Task: estimate the PET-OMat-S (machine-learned potential) result for W2GeC (space group P63/mmc) (on the lattice of Nb2GeC).
Answer: lowest optical phonon frequency at Γ (imaginary shown as negative) 24.05 cm-1

Task: estimate the SevenNet-0 (machine-learned potential) result for ilmenite-type ZnTiO3 (space group R-3).
Answer: lowest optical phonon frequency at Γ (imaginary shown as negative) 121.0 cm-1

Task: estimate the SevenNet-l3i5 (machine-learned potential) result for Pb2AlNbO6 (space group I4/m).
Answer: lowest optical phonon frequency at Γ (imaginary shown as negative) -32.59 cm-1

Task: estimate the PBEsol result for Zr4InN2S (space group P-6m2).
Answer: lowest optical phonon frequency at Γ (imaginary shown as negative) 76.09 cm-1, phonon contribution to the basal-plane electrical resistivity at 300 K 22.25 uOhm cm, c-axis electron-phonon resistivity at 300 K 67.42 uOhm cm, electron-phonon coupling parameter 0.390 and conduction-electron mean free path at 300 K 6.486 nm

Task: estimate the PBEsol result for V$_{4}$WZr (space group #216) (at 9 GPa).
Answer: lowest optical phonon frequency at Γ (imaginary shown as negative) 161.6 cm-1

Q: What does PBEsol give for SrRhSn (space group P4/nmm)?
A: The lowest optical phonon frequency at Γ (imaginary shown as negative) is 79.53 cm-1.

Q: What does HSE06 give for ordered In$_{0.75}$Al$_{0.25}$P$_{0.5}$As$_{0.5}$ (space group #38) (+1% [001] uniaxial strain)?
A: The lowest optical phonon frequency at Γ (imaginary shown as negative) is 48.89 cm-1.

Task: estimate the PET-OMat-S (machine-learned potential) result for Ir4Ni (space group R-3m).
Answer: lowest optical phonon frequency at Γ (imaginary shown as negative) 65.79 cm-1

Task: estimate the r²SCAN result for Ge3Si (space group P-3m1).
Answer: lowest optical phonon frequency at Γ (imaginary shown as negative) 58.26 cm-1, average κ$_{L}$ at 300 K 45.88 W/m·K, lattice thermal conductivity κ$_{⊥}$ (normal to c) at 300 K 52.33 W/m·K and average lattice thermal conductivity of the isotopically pure crystal at 300 K 51.80 W/m·K

Q: What does r²SCAN give for ordered Ti$_{1.5}$Zr$_{1.5}$MoC$_{4}$ (space group #156)?
A: The lowest optical phonon frequency at Γ (imaginary shown as negative) is 37.35 cm-1.

Task: estimate the HSE06 result for Sr3Zn3BiAs2H3 (space group R3) (at 10 GPa).
Answer: lowest optical phonon frequency at Γ (imaginary shown as negative) 80.59 cm-1

Q: What does PBEsol give for Ag2InGaO4 (space group P-3m1)?
A: The lowest optical phonon frequency at Γ (imaginary shown as negative) is 30.13 cm-1.